ScMnGe in No. 129
functional: PET-OMat-S (machine-learned potential)
average volume per atom: 16.7 Å³/atom

BeSnPBi in No. 9
functional: DFT (PBEsol)
average volume per atom: 24.2 Å³/atom

β-sodium borohydride in No. 137
functional: BEEF-vdW
average volume per atom: 9.3 Å³/atom

CoNiAs in No. 62
functional: r2SCAN meta-GGA
average volume per atom: 12.0 Å³/atom

Sr3Mg2Au3Sn in Amm2
functional: DFT (PBEsol)
average volume per atom: 25.5 Å³/atom

Li3ClI2 in No. 44
functional: PET-OMat-S (machine-learned potential)
average volume per atom: 28.7 Å³/atom

TiW2AgAl5 in No. 42
functional: DFT (PBEsol)
average volume per atom: 15.4 Å³/atom

K2VBr6 in No. 225
functional: r2SCAN meta-GGA
average volume per atom: 30.5 Å³/atom